1. Ca$_2$ZnO$_3$ (C2/m): vdW-DF-cx effective mass of electrons 0.34 m0
2. NaYRuH6 (F-43m): N12 effective mass of electrons 0.65 m0
3. RbKAuBi (Ama2): r²SCAN effective mass of electrons 0.25 m0
4. GaAl3As2Sb2 (P-4m2): LDA effective mass of electrons 0.06 m0
5. AgHg2AlS4 (I-42m): HSE06 effective mass of electrons 0.16 m0
6. ordered Cd$_{0.5}$Mg$_{0.5}$S$_{0.75}$Te$_{0.25}$ (R3m): PBEsol (remark: doubtful: the gap is so narrow that the bands may be inverted) effective mass of electrons 0.13 m0
7. NaFeO6Cl (P312): LDA+U (remark: doubtful) effective mass of electrons 2.84 m0
8. Pb$_2$ZnSeS$_2$ (C2/c): HSE06 effective mass of electrons 0.29 m0
9. ordered Mg$_{0.25}$Hg$_{0.25}$Zn$_{0.5}$S (P3m1): r²SCAN effective mass of electrons 0.19 m0
10. ordered Ga$_{0.8}$Al$_{0.2}$P$_{0.8}$Sb$_{0.2}$ (Imm2): LDA (remark: doubtful) effective mass of electrons 0.18 m0
11. Ca$_3$PBrI$_2$ (Pm): r²SCAN effective mass of electrons 0.70 m0
12. Na2YInO4 (P2/m): r²SCAN+D3(BJ) effective mass of electrons 0.35 m0
13. CdAl$_4$As$_4$Se (R3m): TASK effective mass of electrons 0.34 m0
14. CaPtH4 (Immm): LDA effective mass of electrons 0.21 m0
15. Li$_2$AgAsS$_4$ (I$\bar{4}$2m): PBEsol effective mass of electrons 0.49 m0
16. ZnAl$_4$P$_4$S (R3m): r²SCAN effective mass of electrons 0.35 m0
17. LiCdBiF$_6$ (P3): PBEsol effective mass of electrons 1.07 m0
18. Sr3Ca3GeO8 (C2/m): r²SCAN effective mass of electrons 0.41 m0
19. Na2CdGeSe3S (Cm): LDA effective mass of electrons 0.40 m0
20. Mg$_2$HgTe$_3$ (Cc): PBEsol+D3 effective mass of electrons 0.13 m0
21. ordered Ba$_{0.25}$Sr$_{0.5}$Ca$_{0.25}$S (Cmmm): vdW-DF-C09 (remark: doubtful) effective mass of electrons 0.40 m0
22. ordered NaRbS$_{0.5}$Se$_{0.5}$ (P4mm): r²SCAN+rVV10 effective mass of electrons 0.30 m0
23. AsP5 (Cm): r²SCAN+D3(BJ) (remark: doubtful: two programs disagree under rev-vdW-DF2) effective mass of electrons 0.30 m0
24. SrMg$_2$Se$_3$ (Immm): PBEsol effective mass of electrons 0.15 m0